WCo3Ni4 (I4/mmm), neutral H interstitial, 32-atom cell, from the pure elements by DFT (PBEsol) => defect formation energy -0.03 eV
ordered IrGa$_{0.75}$Al$_{0.25}$ (P4/mmm), neutral antisite Ir on the Ga sublattice (site 1 of 2), pure-element reservoirs, 32-atom supercell by DFT (r2SCAN) => defect formation energy 2.08 eV
Sc$_{6}$Al$_{2}$CO (Fm$\bar{3}$m), neutral Sc vacancy defect, pure-element reservoirs, 30-atom supercell by DFT (r2SCAN) => defect formation energy 2.73 eV
PdIn6 (P4/mmm), neutral In-on-Pd antisite, 28-atom cell, Pd-rich by DFT (PBEsol) (remark: doubtful) => defect formation energy 1.61 eV
Zr$_{5}$CuSb$_{3}$ (P6$_{3}$/mcm), neutral Cu vacancy defect, pure-element reservoirs, 36-atom supercell by DFT (PBEsol) => defect formation energy 0.94 eV
TiV$_{2}$NiSi$_{2}$ (R$\bar{3}$m), neutral Ti vacancy defect, pure-element reservoirs, 24-atom supercell by hybrid DFT (HSE06) (remark: doubtful: it includes the strain energy of another functional's geometry) => defect formation energy 4.14 eV
AuCo3N (Pm-3m), neutral missing Au atom, 35-atom simulation cell, with respect to the elemental phases by DFT (PBEsol) => defect formation energy 1.56 eV
ordered Ga$_{0.75}$Al$_{0.25}$P$_{0.375}$As$_{0.625}$ (Pm), neutral P vacancy defect (site 2 of 3), pure-element reservoirs, 32-atom supercell by hybrid DFT (HSE06) (remark: doubtful: it includes the strain energy of another functional's geometry) => defect formation energy 3.83 eV
SrAgCuGe$_{2}$ (I$\bar{4}$m2), neutral Sr vacancy defect, pure-element reservoirs, 25-atom supercell by OFR2 (remark: doubtful: it includes the strain energy of another functional's geometry) => defect formation energy 3.91 eV
Mo$_{2}$Zn$_{9}$Al$_{3}$ (P$\bar{3}$m1), neutral antisite Al on the Zn sublattice (next to 2 Al, 2 Mo and 6 Zn), pure-element reservoirs, 42-atom supercell by r²SCAN+D3(BJ) (remark: doubtful: it includes the strain energy of another functional's geometry) => defect formation energy -0.07 eV
Ca$_{2}$VO$_{3}$ (C2/m), neutral Ca vacancy defect, pure-element reservoirs, 48-atom supercell by MS-PBEl (remark: doubtful: it includes the strain energy of another functional's geometry) => defect formation energy 2.40 eV
Cs2PtCl2Br2 (Pmm2), neutral Br vacancy, 28-atom cell, from the pure elements by SevenNet-0 (machine-learned potential) => defect formation energy 1.66 eV
Ba$_{4}$Cu$_{3}$O$_{6}$Se (Im$\bar{3}$m), neutral antisite Se on the Cu sublattice, pure-element reservoirs, 28-atom supercell by DFT (r2SCAN) => defect formation energy 1.07 eV
NaZr$_{2}$AsTe$_{2}$ (R$\bar{3}$m), neutral As vacancy defect, pure-element reservoirs, 24-atom supercell by SevenNet-0 (machine-learned potential) => defect formation energy 3.43 eV
Hf2ZrIrAu2Al3 (Amm2), neutral Zr vacancy, 36-atom cell, from the pure elements by PET-OMat-S (machine-learned potential) => defect formation energy 3.10 eV
PtNiAgAl3 (P3m1), neutral Pt vacancy, 24-atom cell, from the pure elements by hybrid DFT (HSE06) (remark: doubtful: it includes the strain energy of another functional's geometry) => defect formation energy 1.61 eV
TiNi$_{12}$ (I4/mmm), neutral Ni vacancy defect (10-fold site), 26-atom host supercell, Ti-rich regime by MACE-MPA-0 (machine-learned potential) => defect formation energy 0.99 eV
Sn3GeSi2 (Cm), neutral Sn vacancy (site 3 of 6), 36-atom cell, from the pure elements by DFT (r2SCAN) (remark: doubtful) => defect formation energy 2.11 eV
ordered MgS$_{0.25}$Te$_{0.75}$ (Pmm2), neutral Mg vacancy defect (next to 4 Te), pure-element reservoirs, 32-atom supercell by MACE-MPA-0 (machine-learned potential) => defect formation energy 2.51 eV
YNiP (P6$_{3}$/mmc), neutral antisite P on the Ni sublattice, pure-element reservoirs, 36-atom supercell by N12 (remark: doubtful: it includes the strain energy of another functional's geometry) => defect formation energy 1.24 eV
Ta$_{3}$Nb$_{2}$Au (P4/mmm), neutral antisite Nb on the Au sublattice, pure-element reservoirs, 24-atom supercell by DFT (PBEsol) => defect formation energy 0.02 eV
ThCr2Si2-type SrCo$_{2}$Si$_{2}$, neutral Si vacancy defect, pure-element reservoirs, 25-atom supercell by GAM (remark: doubtful: it relaxed to a cell whose proportions differ from the given one's by over 8%) => defect formation energy 2.82 eV
ordered Mg$_{0.375}$Cd$_{0.375}$Zn$_{0.25}$O (C2/m), neutral antisite Cd on the Zn sublattice, pure-element reservoirs, 32-atom supercell by DFT (PBEsol) => defect formation energy 0.87 eV
Ti$_{2}$Pd$_{2}$InSb (Fdd2), neutral antisite Pd on the In sublattice, pure-element reservoirs, 24-atom supercell by DFT (PBEsol) => defect formation energy 1.74 eV